Simulation summary

Within DFT (r2SCAN), BH4K (P6_3mc) is found to have a max. k_t² of 15.1 %, a largest d_33 over all crystal orientations of 33.7 pC/N, a maximum longitudinal piezoelectric stress coefficient of 0.34 C m⁻², a maximum effective transverse piezoelectric coefficient e31,f of 0.31 C m⁻², a maximum longitudinal piezoelectric voltage coefficient of 659.0 mV m/N and a highest thin-film figure of merit for energy harvesting (e31,f²/ε) of 2.3 GPa. Within DFT (PBEsol), PrPd5Zn2 (I4/mmm) (remark: 4f moments left out) is found to have a net spin moment of 0.00 Bohr magnetons per atom. Within r2SCAN+rVV10, Li2RhSb (F-43m) is found to have a formation energy from the elements of -0.58 eV per atom. AgI2Li (P-4m2) was studied in r2SCAN+rVV10, where its mass density equals 4.60 g/cc, its energy relative to the most stable decomposition products equals 14 meV atom⁻¹ and its cohesive energy (E_coh) equals 2.73 eV per atom. KBaBiSb2 (Imm2) was studied in r2SCAN+rVV10, where its V_zz(Bi) equals -123.39 10²¹ V/m², its field-gradient asymmetry (V_xx − V_yy)/V_zz at the Bi nucleus equals 0.21 and its highest ²⁰⁹Bi NQR frequency equals 209.1 MHz. Within hybrid DFT (HSE06), Na2O4Te (Cmmm) is found to have a computed energy band gap of 3.72 eV. Within r2SCAN+rVV10, BrCl2Cs (Pnma) is found to have a formation energy from the elements of -1.33 eV per atom. Within rev-vdW-DF2, BiTe2Tl (R-3m) is found to have a net spin moment of 0.00 Bohr magnetons per atom. Within PBEsol, harmonic, In4Sb3Te (P-43m) is found to have a PBEsol frequency of the lowest zone-center optical mode (imaginary given as negative) of 31 1/cm, an ω_max(Γ) (PBEsol, no NAC) of 166 1/cm, a minimum phonon wavenumber over wave vectors that double the unit cell (DFT-PBEsol, negative when imaginary) of 24 1/cm, a most negative phonon frequency (PBEsol, 0 if no imaginary modes) of 0 1/cm, an upper edge of the PBEsol phonon spectrum of 168 1/cm and a PBEsol mean phonon frequency ⟨ω⟩ of 102 1/cm. BRbSe3Tl2 (P-1) was studied in r2SCAN+rVV10, where its computed direct band gap equals 2.03 eV. CaPdSn (Pnma) was studied in DFT (r2SCAN), where its spin polarization P of the electric current (P < 0 for minority spin) equals 0.0 % and its maximum-to-minimum plasma frequency ratio equals 1.28. Within r2SCAN+rVV10, BF6Na3 (Fm-3m) is found to have an average volume per atom of 10.4 Å³/atom.